zinc-blende GaAs (F-43m), Se on As's site next to a vacancy of Ga, charge -1, spin 1/2, about Cs symmetry, nucleus: As with 3 Ga at 2.43 to 2.47 Å, with the most spin, mean of 2 alike | PBEsol on HSE06 geometries (remark: probably depends on the cell's size) | quadrupole coupling eQVzz/h of ⁷⁵As: 31.6 MHz | net spin on the atom (in its Voronoi cell): 0.186 electrons